According to rev-vdW-DF2, ordered SnS$_{0.25}$Se$_{0.5}$Te$_{0.25}$ (space group Pmmm) has a V/N of 28.9 A^3/atom.
At the LDA level, cubic perovskite BaCrO$_3$ (remark: not the ground state; doubtful: it includes the strain energy of another functional's geometry) shows an E$_f$ of -2.64 eV per atom.
According to PET-OMat-S (machine-learned potential), NbVN$_2$ (space group Pmm2) has a V/N of 9.9 A^3/atom.
According to PBE, BAlAsSb (space group R3m) has a compression modulus of 75 GPa.
According to rVV10, a sheet of Sb4SSe5 has an ionization energy of 5.40 eV.
At the PBE+D3(BJ) level, TiSn$_3$Se$_8$ (space group P2/m) (+0.75% (100) biaxial strain) shows a N(E) within ~0.4 eV of E$_F$ of 0.387 states/eV per atom, an E$_{strain}$ of 0.870 meV/atom and a mean in-plane stress σ$_∥$ (positive = tensile) of 0.740 GPa.
At the r²SCAN+rVV10 level, InGa$_4$P$_2$Bi$_3$ (space group R3m) (remark: doubtful: it includes the strain energy of another functional's geometry) shows an E$_f$ of -0.08 eV per atom.
According to GFN1-xTB (tight binding), InP (+1.2% (110) biaxial strain) has an E$_{strain}$ of 2.652 meV/atom and a mean in-plane stress σ$_∥$ (positive = tensile) of 1.338 GPa.